DFT results

* LiCuAl₂S₄ (space group Pmn2₁, no. 31): r2SCAN meta-GGA formation energy -1.21 eV per atom
* NiSnF₈ (space group Imm2, no. 44): r²SCAN+rVV10 largest atomic moment 0.67 μB, magnetisation 0.00 T
* Co3(PO4)2 (space group Cmce): HSE06 hybrid DFT calculated band gap 3.96 eV
* HfP₂S₆ (space group P4₂/m, no. 84): r²SCAN+rVV10 magnetic moment 0.00 μB per atom